DFT results

Within one-shot HSE06 on r2SCAN+rVV10 orbitals and geometries, a free-standing (011) film of 6 cation layers cut from polar orthorhombic (Pca21) HfO2 (polar axis c, bare) (remark: not checked against measurements; it may have no barrier to the lower form; only metastable; the k-mesh can miss a band edge) is found to have an ionization energy (IE) of the surface toward which the polarization points of 5.76 eV, an ionisation energy at the polarisation's negative face of 7.07 eV, a P+ surface electron affinity of 1.42 eV, an electron affinity E_vac − E_C on the side with negative bound polarization charge of 2.73 eV and a calculated energy gap (counting any surface states) of 4.3 eV.